DFT results

[r2SCAN+rVV10] a free-standing (001) film of 6 cation layers cut from polar orthorhombic (Pca21) Hf0.5Zr0.5O2, polar axis c, Hf and Zr in alternate planes, with 1 HCl taken up on each face per 26 Å² cell, faces named by its polarization as cut (remark: not checked against measurements; the film left that phase as it relaxed, and what it became depends on the search; sensitive to the arrangement of H): vacuum level step across the film (positive-polarization side minus negative-polarization side) = 0.41 eV
[r2SCAN ΔSCF on r2SCAN+rVV10 geometries] clean α-Al2O3(0001), surface O atom (bonded to 3 Al, and to C of the adsorbate; level with the adsorbate-free surface's top heavy atom) beside intact adsorbed HCHO, adsorbed at a surface density of 0.73 × 10¹⁴ per cm²: binding energy Eb of the oxygen 1s level with respect to the vacuum level of the surface without adsorbates (calibrated to one measured line) = 536.94 eV, O 1s BE shift from the substrate signal = 1.60 eV, O 1s BE shift from the substrate line (initial-state part only) = 1.37 eV, final-state (screening) contribution to the O 1s binding energy shift from the substrate line = 0.23 eV
[LDA on r2SCAN+rVV10 geometries] (001)-oriented polar orthorhombic ZrO2 (space group Pca2_1) between short-circuited titanium-terminated TiN(111) electrodes, 8 cation planes thick, rock-salt TiN strained to fit the film, abrupt single-domain model, polarization counted from cubic fluorite, with 1/2 H added for each outermost cation at its top interface (remark: not checked against measurements): energy difference between the two polarisation directions (upward minus downward) = -0.13 J m⁻²
[HISS] N dangling bond back-bonded to two Si with F added, near the interface of Si3N4 with the polar faces of Al0.25Ga0.75N, 1.8 Å deep in a-Si3N4 on N-face Al0.25Ga0.75N (000-1), interface 2 (remark: one site in one model; a lower structure may be missing; the passivant doesn't stay bonded at the defect; the defect moves or rebonds away from this site; a nearby site is lower; a lower state of another sort isn't counted; the same calculation in HSE06 missed its lab check): defect transition level (0/-2) above EV of Al0.25Ga0.75N = 2.07 eV
[LAK on r2SCAN geometries] amorphous multicomponent oxide with In, Ga and Zn cations in a mole ratio of 1:4:1, Ga atom (bonded to 4 O; 3.42 Å from the defect) at an O vacancy holding one H (charge -1; as H on metal; the missing O was bonded to 1 In, 2 Ga and 1 Zn; nearest metals Ga at 1.7 Å, Zn at 2.1 Å, In at 2.3 Å, Ga at 2.6 Å and Ga at 3.4 Å) (remark: such values missed their lab check; a learned potential made the glass; metals trap two of the electrons, and in HSE06 such forms are almost never as stable as charge +1; includes a lasting rearrangement of the glass): ⁷¹Ga C_Q = 9.7 MHz
[PBEsol (partly with r2SCAN force constants) + T-matrix] MgO (Fm-3m), interstitial As, charge -1 (remark: not checked against measurements; the defect's scattering is probably a little low; a charged defect's resonance can depend on the cell's size): lowest frequency of resonant phonon scattering, identified from phase shifts, sharp or broad = 3.0 THz
[r2SCAN+rVV10] parallel bilayer of CdCl2 on ZrSe2 with its upper layer shifted 5/6 of the cell's long diagonal from AbC CaB stacking, stacking written bottom to top (capitals = anions), both layers on one strained lattice, AbC AbC at 1/3 (remark: not checked against measurements): relative stacking energy (AbC AbC taken as zero) = 43.75 meV per unit cell, distance from the top atomic plane of the lower layer to the bottom atomic plane of the upper layer = 3.461 Å, electrostatic potential of the top vacuum region relative to the bottom one = 66.3 mV
[r2SCAN+rVV10] Mn/Pt(111) (single adatom, 1.5% biaxial tensile strain) (remark: not checked against measurements; the slab's magnetism may be an artefact): surface migration energy by the hopping mechanism, easiest direction = 0.149 eV